Task: estimate the r2SCAN meta-GGA result for substitutional Si on the Ni site of the Σ9(221)[1-10] symmetric tilt grain boundary in CsCl-type NiAl (1.35 solute atoms per nm²) (remark: not checked against measurements; a lower structure may exist).
Answer: segregation energy from the same sort of site in bulk NiAl (negative if bound) at the most stable site -1.77 eV